With r²SCAN, we obtain for Al₂CoCuRu₂ (space group P4/mmm, #123) an a-axis length of 2.896 angstrom, a c lattice constant of 8.903 angstrom, a ρ_calc of 8.418 g cm⁻³, an average nearest-neighbor distance ⟨d_NN⟩ of 2.515 angstrom and a shortest interatomic distance of 2.480 angstrom. With HSE06+D3(BJ), we obtain for a neutral S-site vacancy (site 4 of 10) in Mo₂NbS₁₀Ti₂ (space group Cm, #8) (30-atom supercell) an average DOS within approximately ±0.4 eV of the Fermi level of 0.216 states/eV per atom.